DFT results

Measurements on Pt (Fm-3m) find a cohesive energy of 564 kJ/mol (fcc). Calculations on Pt [Fm-3m] with rev-vdW-DF2 yield a cohesive energy of the solid of 5.90 eV per atom.
Experiment gives Co (hcp, P63/mmc) a cohesive energy of 4.39 eV per atom. Calculations on Co [P63/mmc] with rev-vdW-DF2 yield a cohesive energy of the solid of 5.17 eV per atom.
Experiment gives Cu (Fm-3m) a cohesive energy of 81.5 kcal/mol. With RPBE, we obtain for Cu [Fm-3m] a cohesive energy of the solid of 3.04 eV per atom.
As measured, V (Im-3m) has a cohesive energy of 5.3 eV per atom (sublimation energy). Calculations on V [Im-3m] with r2SCAN+rVV10 yield a cohesive energy of the solid of 4.91 eV per atom.
Measurements on Re (hexagonal close-packed, P63/mmc) find a cohesive energy of 791 kJ/mol (enthalpy of sublimation). Calculations on Re [P63/mmc] with r2SCAN+rVV10 yield a cohesive energy of the solid of 7.96 eV per atom.
When Pb (Fm-3m) is measured, the cohesive energy is 2.03 eV per atom (fcc). Calculations on Pb [Fm-3m] with r2SCAN+rVV10 yield a cohesive energy of the solid of 3.10 eV per atom.